Zn substituting for Al at the Σ3 (111)[1-10] symmetric tilt grain boundary in CsCl-type RhAl, one solute atom per 0.61 nm²; PBEsol (remark: not checked against measurements); energy of the solute at its most stable segregation site minus that on a substitutional site in bulk RhAl: -0.14 eV